Simulation summary

| compound | symmetry | case | experiment | functional | remark | result |
|---|---|---|---|---|---|---|
| LaCo2B2 | I4/mmm, no. 139 | at 6 GPa | - | r2SCAN+SOC | - | density of states within about 0.2 eV of the Fermi level 0.398 states/eV per atom |
| KHBr2 | I4/mcm, no. 140 | - | - | PET-MAD-S 1.6 (machine-learned potential) | without LO-TO splitting | top optical phonon 805 cm-1 |
| SrCu2O2 | I41/amd, no. 141 | - | - | r²SCAN | - | static permittivity 14 |
| SrYAl4 | F-43m | +1% biaxial strain in the (110) plane | - | HSE06 | without LO-TO splitting | top optical phonon 334 cm-1 |
| Cd2Cu2SiGe | P-6m2, no. 187 | - | - | HSE06 | - | lowest optical phonon at the zone centre (negative if imaginary) -47.59 cm⁻¹ |
| Ca2NH | P-3m1, no. 164 | - | - | HISS+SOC | - | calculated smallest direct gap 3.132 eV |
| Zr4ZnSiC2 | P-6m2, no. 187 | - | - | LDA | doubtful: it includes the strain energy of another functional's geometry | energy of formation -0.7 eV/atom |
| InGaNBi | Pm, no. 6 | - | - | PET-OMat-S (machine-learned potential) | - | bulk modulus 43 GPa |
| Ge5C3 | R3m | - | - | PET-OMAD-S (machine-learned potential) | - | lowest optical phonon at the zone centre (negative if imaginary) 38.88 cm⁻¹ |
| YAlO3 | P21/m, no. 11 | - | YAlO3 (GdFeO3-type perovskite, Pnma): bulk modulus 192 GPa (isothermal, from high-pressure compression) | r²SCAN | - | bulk modulus 145 GPa |
| BaSrPt | I4mm, no. 107 | - | - | GGA-PBEsol | - | density of states within about 0.2 eV of the Fermi level 0.634 states/eV per atom; shear modulus (Hill average) 11.96 GPa; Young's modulus (Hill average) 31.09 GPa; elastic constant C11 64.29 GPa; elastic constant C12 14.62 GPa; elastic constant C13 12.15 GPa |
| Zr3N4 | R-3m | -1.6% biaxial strain in the (0001) plane | unstrained Zr3N4 (cubic Th3P4 type, I-43d): band gap 1.6 eV (direct; spectroscopy combined with theory, soft X-ray spectroscopy) | evGW0@r2SCAN | - | calculated smallest direct gap 1.792 eV |
| HgAlSCl | P3m1, no. 156 | - | - | r2SCAN+D3(BJ) | - | volume 26 Å³/atom |
| KYSTe | R3m, no. 160 | - | - | r²SCAN | without LO-TO splitting | top optical phonon 239 cm-1 |
| PtPd2 | P-3m1 | +3% biaxial strain in the (0001) plane, other dimensions held | - | HSE06 | without LO-TO splitting | top optical phonon 171 cm-1 |
| Mn3BiI3 | Pm, no. 6 | - | - | PET-OMat-S (machine-learned potential) | not the ground state | energy of formation -0.1 eV/atom |